Calculated properties

Compound & System & Theory & Remark & Surface-normal component of the infrared intensity per cell [km/mol] \\
\hline
α-cristobalite SiO$_2$(101) surface with 4.9 single silanol groups per nm² & band of the O-H stretch of weakly hydrogen-bonded OH bonded to Si (the lower in wavenumber of 2 such; one mode per cell) at the reacting site before the step O-H* + BCl3 → O-BCl2* + HCl, lateral cell size 1.6 nm² & r2SCAN+rVV10 & not checked against measurements & 18 \\